First-principles data

When the band of the Si-O stretch of OH bonded to Si (mixed with the motion of the slab's own bonds; the higher in wavenumber of 2 such; 2 modes per cell) at the reacting site after the step O-H* + SiMe2(NMe2)2 → O-SiMe(NMe2)2* + CH4 on a-SiO2 terminated by OH at an areal density of 4.1 nm⁻² (1.5 nm² cell) is calculated with r2SCAN+rVV10 (remark: not checked against measurements; one small patch, and a learned potential made the glass; the product may have lower forms), the infrared intensity per cell for polarization perpendicular to the surface is 150 km/mol.
We ran rev-vdW-DF2 on the band of the bend of SiH bonded to three Si (2 modes per cell) at the reacting site before the step Cl* + H* → HCl(g) (at the two atoms of one dimer (Si-Cl and Si-H)) on (001)-oriented silicon (2×1 surface, bare apart from the active site) (2.4 nm² cell) (remark: not checked against measurements) and found that its infrared intensity per cell for polarization perpendicular to the surface is 0.5 km/mol.